Computed values

According to r2SCAN, the Li_Hf defect in B1 CHf (1 in every 16 substituted) has a substitution energy of 6.16 eV.

According to v2-sregTM, the Nb_Mo defect in Cl3MoO (P21/c) (1 in every 8 substituted) (remark: doubtful: the moment doesn't fit the electron count, so bands are partly filled on this k-mesh) has a total spin moment per cell of 7.138 Bohr magnetons and a highest spin moment of any atom of 0.816 Bohr magnetons.

According to mBEEF, Zr3NbFe4P4 (zirconium niobium iron phosphide) (Pm) has a ΔE_f of -0.93 eV/atom.

At the vdW-DF3-opt1 level, the (100) facet of Nb2CuSi2 (niobium copper silicide) (Immm) (7.3 Å thick layer) shows a density of states within about 0.2 eV of the Fermi energy of 0.744 states/eV per atom.

At the HSE06+D3(BJ) level, a two-dimensional structure of HfTaTi2Se8 (hafnium tantalum titanium selenide) (Cm) (2 layers thick) shows a calculated band gap E_g of 0.00 eV.

According to WC, the (110) facet of Rh4Cu intermetallic (I4/m) (12.6 Å thick layer) (remark: doubtful: it includes the strain energy of another functional's geometry) has a γ_surf of 2.84 J/m2.

According to HSE06, the (10-10) facet of CaAg2In intermetallic (P63/mmc) (8.2 Å thick layer) has a density of states within about 0.2 eV of the Fermi energy of 0.490 states/eV per atom.

At the PBEsol level, La3BiO3 (C2/m) (remark: doubtful) shows a direction-averaged optical dielectric constant of 11.07 and a n_∞ (orientational average) of 3.327.

According to PET-MAD-S 1.6 (machine-learned potential), the (100) facet of Y2Pt2In intermetallic (P4/mbm) (15.4 Å thick layer) has a γ_surf of 1.39 J/m2.

In experiments on undoped O2Si (phase not stated), the band gap is 9.0 eV (indirect). At the RS-DDH level, the N_O defect (site 2 of 4) in O2Si (Pmma) (1 in every 24 substituted) (remark: doubtful) shows a calculated largest gap near E_F of 6.314 eV.

According to r2SCAN, the (110) facet of V2Cr2GaSe8 (vanadium chromium gallium selenide) (Imm2) (10.1 Å thick layer) has a CBM depth below vacuum of 5.05 eV.

At the PBEsol level, the (010) surface of TaRuSi (P21/m) (3.7 Å film) shows a density of states within about 0.2 eV of the Fermi energy of 0.775 states/eV per atom.

According to HSE06, the (110) facet of HfPdCuGa intermetallic (F-43m) (4.4 Å thick layer) has a density of states within about 0.2 eV of the Fermi energy of 0.429 states/eV per atom.

According to r2SCAN+rVV10, Cl8NW2 (P-1) has an a of 6.228 Å, a b-axis length of 6.294 Å and a lattice constant c of 6.946 Å.

At the r2SCAN+D3(BJ) level, the Bi_Y defect (12-fold site) in YSi3 (yttrium silicide) (I4/mmm) (1 in every 8 substituted) (remark: doubtful) shows a substitution energy of 4.82 eV.

At the HSE06 level, the Cd_Ga defect (site 2 of 3) in InGaN2 (indium gallium nitride) (Pm) (1 in every 6 substituted) (remark: doubtful: it includes the strain energy of another functional's geometry) shows a substitution energy of 4.06 eV.

According to r2SCAN, the neutral Al_Sb defect (next to 3 Al and 1 In) in Al4As5In3Sb2 (Cm) (42-atom host supercell) has an average displacement of first-nearest-neighbor atoms away from the defect site of -0.080 Å and a greatest distance moved by any host atom of 0.105 Å.

According to HSE06, the neutral Pt_i defect in B2CCaPt2 (I4/mmm) (30-atom host supercell) has a density of states within about 0.4 eV of the Fermi energy of 0.139 states/eV per atom.

At the r2SCAN level, the (010) facet of As4Ga4InN (Cm) (3.9 Å thick layer) shows a CBM depth below vacuum of 3.38 eV.

According to HSE06, the Tl_Al defect (12-fold site) in ScMn4Al8 intermetallic (C2/m) (1 in every 16 substituted) has a substitution energy of 2.32 eV.

At the r2SCAN level, SnBiSe3 (tin bismuth selenide) (P21/m) shows a closest atom–atom distance of 2.777 Å.

At the PET-OMat-S (machine-learned potential) level, the (010) facet of Ge2Sc2Se5 (Cm) (8.2 Å thick layer) shows a γ_surf of 0.23 J/m2.

At the HSE06 level, the (110) facet of TiVO4 (titanium vanadium oxide) (Pmma) (6.6 Å thick layer) (remark: doubtful) shows an ionization potential of 5.91 eV.

According to HSE06, Cl substituting for Se (next to 1 Cr, 3 Na and 2 Sc) in Na2ScCrSe4 (P2/m) (1 in 16) has a calculated energy of the lowest unoccupied state relative to the highest occupied state of 1.268 eV, a total spin moment per cell of 13 Bohr magnetons and a highest spin moment of any atom of 3.724 Bohr magnetons.